DFT results

- amorphous In-Ga-Zn oxide (In:Ga:Zn = 10:1:1), O atom (bonded to 4 In; 3.67 Å from the defect) at an O vacancy holding two H (charge 0; as two H on metals; the missing O was bonded to 4 In; nearest metals In at 2.1 Å, In at 2.2 Å, In at 2.3 Å, In at 2.3 Å and In at 3.4 Å): HSE06 on r²SCAN geometries (remark: such values missed their lab check; a learned potential made the glass) ¹⁷O C_Q 2.68 MHz
- reaction Ti(CH3CH(CH3)O)3(NH2)* → Ti(CH3CH(CH3)O)2(NH2)* + CH3CH(CH3)O* on N/Ti-terminated TiN(100): rev-vdW-DF2 Ti-O separation at the saddle point for the dissociating bond 3.62 angstrom, imaginary frequency of the transition state (magnitude, rigid slab) 57 cm⁻¹, net Bader charge of the adsorbate at the transition state -0.87 e, zero-point energy correction to the forward activation energy -0.05 eV
- bare bixbyite Sc2O3(111) surface, reaction Sc(HCOO)3* + 3 H* (on O) → Sc vacancy holding 3 H + Sc(HCOO)3(g) at a top Sc atom (originally bonded to 5 O), 1.67 nm² slab cell: rev-vdW-DF2//r²SCAN+rVV10 (remark: not checked against measurements; a state may be metastable; the last uptake includes an O atom's return to its site) desorption energy of the volatile etch product 4.44 eV
- single Ge_Ru defect on a site 2.3 Å under the stepped (10-15) surface of Ru: rev-vdW-DF2 height of Ge relative to the top atomic plane of the clean surface -2.36 angstrom, Ge offset from the lattice site 0.07 angstrom, shortest Ge–Ru distance 2.55 angstrom, net charge on germanium (Bader partitioning) 0.35 e, maximum displacement of the host atoms 0.10 angstrom
- Mo (110), bare, reaction C2H5S* → C2H5* + S* at a full inhibitor layer of diethyl sulfide (bound by Et2S → C2H5S* + C2H5*; 2.6 per nm²), in-plane cell area 1.54 nm²: rev-vdW-DF2//r²SCAN+rVV10 (remark: r2SCAN+rVV10 missed its lab check on layers' densities and losses; other bonds change too; the products may lie far above their lowest places; the reference surface relaxed to a lower form) ΔE_rxn (adsorbed products) -0.44 eV
- 4H-SiC, O_i, 4H, charge q = 0, n_def = 1 × 10²⁰ cm⁻³, isotropic average: r²SCAN + T-matrix and Boltzmann transport (remark: this method missed its lab check; rough, as an atom is too loosely held to be harmonic; its structure depends on the supercell's size) lattice thermal conductivity (T = 300 K, boundary mean free path Λ_b = 20 nm) 27.3 W/m·K, lattice thermal conductivity (T = 300 K, boundary mean free path Λ_b = 100 nm) 65.3 W/m·K, lattice thermal conductivity (T = 300 K, boundary mean free path Λ_b = 1000 nm) 140 W/m·K
- bare α-Al2O3(0001), surface Al atom (bonded to 3 O, and to Cl of the adsorbate; 0.5 Å above the adsorbate-free surface's top heavy atom) beside reacted SnCl4 (split into Cl3Sn (on Al and O) and Cl (on Al)), coverage 0.73 per nm²: r²SCAN ΔSCF on r²SCAN+rVV10 geometries (remark: its lab check passed, but had no case like this; other products may be lower) Al 2p3/2 BE shift from the substrate signal -0.80 eV, Al 2p3/2 initial-state shift vs. the substrate line -1.11 eV, Al 2p3/2 core-level shift from the substrate line (final-state part only) 0.31 eV
- H2PO4⁻-induced splitting of WO2(OH)-OWO2OH (WO3 model cluster) at its W–O bond under aqueous conditions, 3 extra explicit H2O, [etchant] = 1 M, incoming ligand coordinates to the metal first: ωB97M-V/SMD//B3LYP-D4 (remark: this method missed its lab check; includes the metal's uptake of water; the metal may hold too few waters; forms with a further bridge, which can be much lower, were left out) ΔE_el(separated reactants → reactant complex) -97.0 kJ mol⁻¹, electronic energy of the first saddle point (W–O bond making with H transfer) relative to the separated-reactant asymptote -90.9 kJ mol⁻¹, ΔE_elec (separated reactants → INT, bond intact, new metal-bound group other than H2O) -143.9 kJ mol⁻¹, ΔE_elec of the W–O bond-breaking transition state TS2 vs. separated reactants -95.2 kJ mol⁻¹, electronic energy of the product complex relative to the isolated reactants -107.8 kJ mol⁻¹